Formula; Space group; System; Method; Result
Ta₅Ru; Cmmm; +1.5% [100] uniaxial strain; r²SCAN; "near-Fermi-level density of states (DOS, window half-width ≈ 0.2 eV) 0.745 states/eV per atom; strain energy Es 2.109 meV per atom; tension-positive uniaxial stress 3.050 GPa"
Hf₃MnO; Pm-3m; -; HSE; "near-Fermi-level density of states (DOS, window half-width ≈ 0.2 eV) 0.444 states/eV per atom; degree of spin polarisation around EF -27.06 %; Hill shear modulus 85.14 GPa; Hill Young's modulus EH 213.6 GPa; elastic constant C11 260.2 GPa; elastic constant C12 87.40 GPa"